Simulation summary

cubic CuCl(110) deposited on tetragonal CuInS2(110) by r2SCAN+rVV10 => interface separation energy 0.826 J m⁻², d_min (film–substrate) 2.19 Å, interfacial dipole 0.0515 eV